trigonal Hg3TiSe2F6 [P-3m1, No. 164]
functional: r²SCAN+D4
magnetic moment: 0.00 μB/atom

tetragonal NbVO5 [P4, No. 75]
functional: DFT (r2SCAN)
magnetic moment: 0.00 μB/atom